First-principles data

ordered Hg0.2Zn0.8Se [R3m]
functional: HSE06 with spin-orbit coupling where it matters, averaged at 300 K, over all directions
⟨m_h*⟩ (HSE06): 0.55 m_e

GdNiAl2(100) slab [Cmcm], slab: large
functional: DFT-r2SCAN
adsorption energy E_ads of F at the r2SCAN level: -2.686 eV

Sr3Ge2B6O16 [P-1]
functional: DFT-r2SCAN
theoretical density: 4.10 g/cm^3
signed distance to the hull of all other phases (positive above): -8 meV per atom
cohesion energy: 6.24 eV atom⁻¹

NaSr3TaO6 [R-3c]
functional: r2SCAN (on a learned potential's structures, which DFT didn't relax again where its forces were small, with any size correction from that potential's own relaxations)
E_m (Cu_i, lowest-barrier path): 0.818 eV